crystal  space group  system  method  result  measured
Br1 H4 I3  R3  -  r²SCAN+rVV10  calculated density 3.54 g/cc; cohesion energy 1.94 eV atom⁻¹  -
Bi1 Ca1 Pd1  F-43m  -  r2SCAN meta-GGA  calculated density 7.67 g/cc; formation energy with respect to competing phases 41 meV/atom; cohesion energy 3.60 eV atom⁻¹; N(E$_{F}$) 0.72 per eV per atom  -
La1 Li1 Te2  R-3m  -  r²SCAN+rVV10  calculated density 5.29 g/cc; formation energy with respect to competing phases 30 meV/atom; cohesion energy 4.29 eV atom⁻¹  -
Na1 O3 Rb1 Si1  P2$_{1}$  -  r2SCAN meta-GGA  calculated density 3.48 g/cc; formation energy with respect to competing phases 18 meV/atom; cohesion energy 5.01 eV atom⁻¹  -
O2 Sn1  I4/m  -  r2SCAN meta-GGA  calculated density 5.53 g/cc; cohesion energy 4.74 eV atom⁻¹  O2 Sn1 (P42/mnm): density 6.95 g/cm³ (298 K); O2 Sn1 (rutile, P42/mnm): cohesive energy 330 kcal/mol
NiAs-type ScTe  P63/mmc  -  DFT (PBEsol)  calculated density 5.84 g/cc; N(E$_{F}$) 0.79 per eV per atom  density 5.65 g/cm³ (hexagonal, 298 K)
C1 Cl1 Y1  C2/m  -  r²SCAN+rVV10  calculated density 3.84 g/cc; formation energy with respect to competing phases 17 meV/atom; cohesion energy 6.00 eV atom⁻¹; N(E$_{F}$) 0.24 per eV per atom  -
La2 S5 Sn1  Pbam  -  r2SCAN meta-GGA  calculated density 5.07 g/cc; formation energy with respect to competing phases -12 meV/atom; cohesion energy 5.02 eV atom⁻¹  -
perovskite KMgF$_{3}$  -  -  rev-vdW-DF2  calculated density 3.10 g/cc; formation energy with respect to competing phases -22 meV/atom  density 3.15 g/cm³ (perovskite)
K5V3F20  P21/c  -  r²SCAN+rVV10  calculated density 3.13 g/cc; formation energy with respect to competing phases 27 meV/atom; cohesion energy 4.40 eV atom⁻¹  -
K3Tl2Cl5  P4/mmm  -  r²SCAN+rVV10  calculated density 4.40 g/cc; cohesion energy 3.24 eV atom⁻¹  -
CsZn2Sb2  I4/mmm  -  r2SCAN meta-GGA  calculated density 5.52 g/cc; formation energy with respect to competing phases -13 meV/atom; cohesion energy 2.10 eV atom⁻¹; N(E$_{F}$) 0.22 per eV per atom  -
Mo3 S4 Te2  Cmcm  -  r²SCAN+rVV10  calculated density 5.95 g/cc; cohesion energy 4.68 eV atom⁻¹  -
Al1 Co1 Cu1  P4mm  -  r2SCAN meta-GGA  calculated density 7.03 g/cc; formation energy with respect to competing phases 105 meV/atom; cohesion energy 4.32 eV atom⁻¹; N(E$_{F}$) 0.28 per eV per atom  -
SrLaCdH  P4/nmm  -  rev-vdW-DF2  calculated density 5.12 g/cc; formation energy with respect to competing phases 19 meV/atom; N(E$_{F}$) 0.81 per eV per atom  -
As1 Ca1 F1 Zn1  P4/nmm  -  r²SCAN+rVV10  calculated density 4.85 g/cc; formation energy with respect to competing phases 22 meV/atom; cohesion energy 4.05 eV atom⁻¹  -
Al1 Cl4 Rb1  Fddd  -  r²SCAN+rVV10  calculated density 2.21 g/cc; formation energy with respect to competing phases 29 meV/atom; cohesion energy 3.71 eV atom⁻¹  -
Li3YBi2Se2S4  P-3m1  -  r²SCAN+D4  calculated density 5.19 g/cc  -
SrGaC3  P6/mmm  -  r2SCAN meta-GGA  calculated density 4.22 g/cc; formation energy with respect to competing phases -52 meV/atom; cohesion energy 5.78 eV atom⁻¹; N(E$_{F}$) 0.23 per eV per atom  -
Mg1 N2 Zr1  P-6m2  -  r²SCAN+rVV10  calculated density 4.55 g/cc; formation energy with respect to competing phases 131 meV/atom; cohesion energy 5.89 eV atom⁻¹  -
cubic Laves phase CaNi$_{2}$  -  -  r2SCAN meta-GGA  calculated density 5.80 g/cc; formation energy with respect to competing phases -4 meV/atom; cohesion energy 3.92 eV atom⁻¹; N(E$_{F}$) 0.74 per eV per atom  -
PbIF  P4/nmm  -  r²SCAN+rVV10  calculated density 7.43 g/cc; formation energy with respect to competing phases -15 meV/atom; cohesion energy 3.50 eV atom⁻¹  -
Ga2 Ge1 S4  P2  -  r²SCAN+rVV10  calculated density 3.71 g/cc; formation energy with respect to competing phases 81 meV/atom; cohesion energy 3.79 eV atom⁻¹  -
F6 Li1 Pa1  Fm-3m  -  r2SCAN meta-GGA  calculated density 4.19 g/cc; formation energy with respect to competing phases 15 meV/atom; cohesion energy 5.48 eV atom⁻¹  -
Na2 O7 Si3  P2$_{1}$/c  -  r²SCAN+rVV10  calculated density 2.53 g/cc; formation energy with respect to competing phases 22 meV/atom; cohesion energy 5.87 eV atom⁻¹  -
Cs1 Ga1 Se2  C2/c  -  r2SCAN meta-GGA  calculated density 4.28 g/cc; formation energy with respect to competing phases 13 meV/atom; cohesion energy 3.31 eV atom⁻¹  -
B8 Cl2 Nb5  P-3m1  -  r²SCAN+rVV10  calculated density 6.15 g/cc; cohesion energy 6.69 eV atom⁻¹; N(E$_{F}$) 0.32 per eV per atom  -
H2 Rh1 Sr2  I4/mmm  -  DFT (PBEsol)  calculated density 4.40 g/cc; N(E$_{F}$) 0.38 per eV per atom  -
YbCoGa5  P4/mmm  -  r2SCAN meta-GGA  calculated density 8.33 g/cc; formation energy with respect to competing phases -15 meV/atom; cohesion energy 3.41 eV atom⁻¹; N(E$_{F}$) 0.39 per eV per atom  -
α-SrHfSe$_{3}$  -  -  r²SCAN+rVV10  calculated density 6.56 g/cc; formation energy with respect to competing phases 2 meV/atom; cohesion energy 5.23 eV atom⁻¹  -
Heusler Au$_{2}$MnAl  -  -  r2SCAN meta-GGA  calculated density 12.25 g/cc; formation energy with respect to competing phases 16 meV/atom; cohesion energy 3.78 eV atom⁻¹; N(E$_{F}$) 0.36 per eV per atom  -
O6 Sb1 Sr2 Ta1  Pc  non-spin-polarized  r2SCAN meta-GGA  calculated density 6.40 g/cc; cohesion energy 5.86 eV atom⁻¹  -